Simulation summary

With DFT-PBE, we obtain for a neutral Li-on-Zn antisite (10-fold site) in Li2Zn2PAs in R3m (under +1.2% of biaxial strain in the (0001) plane ({111} on the underlying cubic axes), 24-atom cell) a mean outward shift of the defect site's first shell of neighbours of -0.012 Å and a largest shift of a host atom of 0.068 Å.
Calculations on a neutral Mo vacancy (site 1 of 4) in Mo4SSe7 in P3m1 (36-atom cell) with PBE+D3(BJ) yield a mean outward shift of the defect site's first shell of neighbours of -0.039 Å and a largest shift of a host atom of 0.044 Å.
Calculations on a neutral N vacancy (site 2 of 4) in In3GaN4 in P3m1 (32-atom cell) with DFT-PBE yield a mean outward shift of the defect site's first shell of neighbours of -0.057 Å and a largest shift of a host atom of 0.075 Å.
With DFT-r2SCAN, we obtain for a neutral C vacancy defect in Ta3CN2 in R32 (24-atom simulation cell) a mean outward shift of the defect site's first shell of neighbours of 0.024 Å and a largest shift of a host atom of 0.027 Å.
Calculations on a neutral Al vacancy defect in aluminium phosphide in Imm2 (-1% biaxial strain in the (110) plane, 32-atom supercell) with DFT-PBEsol yield a mean outward shift of the defect site's first shell of neighbours of -0.141 Å and a largest shift of a host atom of 0.157 Å.
With DFT-PBEsol, we obtain for neutral antisite Ag on the Al sublattice (next to 3 Ag and 9 Al) in AgAl6 in C2/m (28-atom simulation cell) a mean outward shift of the defect site's first shell of neighbours of 0.001 Å and a largest shift of a host atom of 0.065 Å.
With DFT-PBEsol, we obtain for a neutral Se vacancy defect in Pb3S2Se in P-3m1 (24-atom simulation cell) a mean outward shift of the defect site's first shell of neighbours of -0.074 Å and a largest shift of a host atom of 0.119 Å.
With DFT-PBEsol, we obtain for a neutral Si vacancy in Rh3Si2 in P-3m1 (under -1% of biaxial strain in the (0001) plane, 30-atom cell) a mean outward shift of the defect site's first shell of neighbours of -0.030 Å and a largest shift of a host atom of 0.074 Å.
With PBE+D3(BJ), we obtain for a neutral S vacancy defect (site 1 of 2) in indium(II) sulfide in R3m (28-atom simulation cell) a mean outward shift of the defect site's first shell of neighbours of -0.280 Å and a largest shift of a host atom of 0.311 Å.
With DFT-r2SCAN, we obtain for neutral antisite In on the P sublattice (site 3 of 3) in In3P2Sb in P2 (24-atom simulation cell) a mean outward shift of the defect site's first shell of neighbours of 0.175 Å and a largest shift of a host atom of 0.281 Å.
With DFT-PBEsol, we obtain for neutral antisite Zn on the Cd sublattice (site 2 of 2) in ZnCd5Te6 in P31m (36-atom simulation cell) a mean outward shift of the defect site's first shell of neighbours of -0.138 Å and a largest shift of a host atom of 0.140 Å.
Calculations on a neutral O vacancy defect (site 6 of 8) in Be2Al3GaO8 in Pm (42-atom simulation cell) with DFT-PBE yield a mean outward shift of the defect site's first shell of neighbours of -0.079 Å and a largest shift of a host atom of 0.095 Å.
Calculations on a neutral Te vacancy defect in Mg3ZnS2Te2 in Cmm2 (32-atom simulation cell) with DFT-PBEsol yield a mean outward shift of the defect site's first shell of neighbours of -0.330 Å and a largest shift of a host atom of 0.785 Å.
Calculations on neutral antisite Ti on the Hf sublattice in HfTiN in Cmmm (24-atom simulation cell) with DFT-PBE yield a mean outward shift of the defect site's first shell of neighbours of -0.051 Å and a largest shift of a host atom of 0.067 Å.
Calculations on neutral antisite Zr on the Ta sublattice in Zr3TaC4 in R-3m (32-atom simulation cell) with DFT-PBEsol yield a mean outward shift of the defect site's first shell of neighbours of 0.049 Å and a largest shift of a host atom of 0.049 Å.
Calculations on a neutral Ge vacancy defect (site 4 of 6) in SnGe6Si3 in R3m (30-atom simulation cell) with DFT-r2SCAN yield a mean outward shift of the defect site's first shell of neighbours of -0.266 Å and a largest shift of a host atom of 0.306 Å.